Calculations on W₄Fe₆V₆Zr₇Hf (R3m, #160) with r2SCAN yield a density of states within about 0.4 eV of the Fermi energy of 0.987 states/eV per atom, a spin polarization near the Fermi level of 13.56 %, a maximum spin magnetic moment on a single atom of 2.447 μ_B and an enthalpy of mixing ΔH_mix from the R-3m end members Zr₄V₃Fe₃W₂ and Hf₄V₃Fe₃W₂ of 0.396 meV atom⁻¹.

Calculations on ZrHf₇C₃N₅ (P3m1, #156) with MS-B86bl yield a density of states within about 0.4 eV of the Fermi energy of 0.261 states/eV per atom.

With AM05, we obtain for Hg(Ga) in TlSe-type In₀.₅Ga₀.₅Se (1 in every 8 substituted) a density of states within about 0.4 eV of the Fermi energy of 0.226 states/eV per atom.

With r2SCAN+D3(BJ), we obtain for Pt2Se3Te (P3m1) a density of states within about 0.4 eV of the Fermi energy of 0.281 states/eV per atom.

With HSE06, we obtain for Al₃Au₃La (Pmmn, #59) a density of states within about 0.4 eV of the Fermi energy of 0.344 states/eV per atom.

Calculations on Hf(Sr) (9-fold site) in InIr₂Sr₂Si (P4mm, #99) (1 in every 8 substituted) with rev-vdW-DF2 yield a density of states within about 0.4 eV of the Fermi energy of 0.533 states/eV per atom.

With SCAN+rVV10, we obtain for Li(Ge) in A15 niobium-germanium (1 in every 8 substituted) a density of states within about 0.4 eV of the Fermi energy of 1.044 states/eV per atom.

Calculations on V(Bi)⁰ (site 2 of 2) in Sc₄PAsBi₂ (P2/m, #10) (simulation box of 32 atoms) with HSE06 yield a density of states within about 0.4 eV of the Fermi energy of 0.283 states/eV per atom.

With PBEsol, we obtain for Ti2Ni (Fd-3m) a density of states within about 0.4 eV of the Fermi energy of 1.494 states/eV per atom.

Calculations on InPd4Bi3 (Imm2) with r2SCAN+SOC yield a density of states within about 0.4 eV of the Fermi energy of 0.488 states/eV per atom.

Calculations on Ni(Pd) in PdIrHf₄ (P4/mcc, #124) (1 in every 4 substituted) with LDA yield a density of states within about 0.4 eV of the Fermi energy of 1.116 states/eV per atom.

With HSE06+D3(BJ), we obtain for a neutral P-on-Sb antisite in SbP (P-1) (36-atom cell) (remark: doubtful: the cells may differ in a second way, such as a distortion that only some of them made, so their differences needn't come from the stated change) a density of states within about 0.4 eV of the Fermi energy of 0.094 states/eV per atom.

With HSE06, we obtain for Zn(Pt) in PtNbSi (Pnma, #62) (1 in every 8 substituted) a density of states within about 0.4 eV of the Fermi energy of 0.360 states/eV per atom.

Calculations on NiMgSi (P4/nmm, #129) with MS-PBEl yield a density of states within about 0.4 eV of the Fermi energy of 0.518 states/eV per atom.

With HSEsol, we obtain for Si(Sn)⁰ in SnGeSi (P-3m1, #164) (simulation box of 24 atoms) a density of states within about 0.4 eV of the Fermi energy of 0.132 states/eV per atom.

Calculations on In₆P₂As₃Sb (P2/m, #10) with PBEsol yield a density of states within about 0.4 eV of the Fermi energy of 0.467 states/eV per atom.

With AM05, we obtain for Pt(Pd) (9-fold site) in Pd₃Te₂ (Cmcm, #63) (Pt doping level: 8.33%) a density of states within about 0.4 eV of the Fermi energy of 0.556 states/eV per atom.

With r2SCAN, we obtain for Y(Pt) in Cu3Au-type Cu₃Pt (1 in every 8 substituted) a density of states within about 0.4 eV of the Fermi energy of 0.369 states/eV per atom.

Calculations on Pb substituting for Si (site 2 of 2) in CaZrMn4Si4 (P4/mmm) (1 in 16) with LDA yield a density of states within about 0.4 eV of the Fermi energy of 0.574 states/eV per atom, a M_tot per cell of 31.34 μ_B and a maximum spin magnetic moment on a single atom of 2.236 μ_B.

With PBEsol, we obtain for Cu8Te3SeS4 (P1) a density of states within about 0.4 eV of the Fermi energy of 0.255 states/eV per atom and an enthalpy of mixing ΔH_mix from the Cmc21 end members Cu₂TeS and Cu₂SeS of 0.413 meV atom⁻¹.

Calculations on Ga substituting for Pt in ZrPt2Ag (I4/mmm) (1 in 16) with r2SCAN yield a density of states within about 0.4 eV of the Fermi energy of 0.361 states/eV per atom.

With HISS, we obtain for In(Ga) (site 1 of 4) in Ga₁₀AgLa₂ (C2/m, #12) (1 in every 40 substituted) a density of states within about 0.4 eV of the Fermi energy of 0.225 states/eV per atom.

With r2SCAN, we obtain for V(Ti)⁰ (site 2 of 2) in MoNbTi₆C₄ (R3m, #160) (simulation box of 24 atoms) a density of states within about 0.4 eV of the Fermi energy of 0.607 states/eV per atom.

Calculations on Ag₅Y (F-43m, #216) with HISS yield a density of states within about 0.4 eV of the Fermi energy of 0.430 states/eV per atom.